Task: estimate the r²SCAN+rVV10 result for a neutral Cd vacancy defect in CdGaSbTe (space group R3m, no. 160) (in the cadmium-rich limit).
Answer: ΔE_f 1.81 eV

Task: estimate the r2SCAN meta-GGA result for a neutral Al vacancy defect in ordered Sc0.25Al0.75N (space group Cm, no. 8) (in the aluminum-rich limit).
Answer: ΔE_f 9.01 eV

Q: What does r²SCAN+rVV10 give for a neutral Ge vacancy defect in GeNbTe6 (space group C2/m, no. 12) (in the germanium-rich limit)?
A: The ΔE_f is 0.54 eV.

Q: What does r²SCAN+U give for a neutral Ni vacancy defect in Mg3Ni3MnO8 (space group R-3m, no. 166) (in the nickel-rich limit)?
A: The ΔE_f is 4.49 eV.

Task: estimate the r2SCAN meta-GGA result for a neutral O vacancy in Sr16Ru15O48 (space group P-1) (O-rich).
Answer: ΔE_f 2.31 eV

Q: What does r2SCAN meta-GGA give for a neutral Tl vacancy defect in Ho3Tl5 (space group Cmcm, no. 63) (in the thallium-rich limit)?
A: The ΔE_f is 0.57 eV.

Q: What does r²SCAN+rVV10 give for a neutral Hg vacancy in Cs2HgTe (space group Fm-3m) (Hg-rich)?
A: The ΔE_f is 0.04 eV.

Q: What does r2SCAN meta-GGA give for a neutral Ga vacancy in SrAu2Ga2 (space group P4/nmm) (Ga-rich)?
A: The ΔE_f is 1.02 eV.